Computed values

Q: What does HSE06 hybrid DFT give for the barium arsenide Ba$_{7}$As$_{3}$ (P6$_{3}$mc)?
A: The theoretical band-gap energy is 0.00 eV.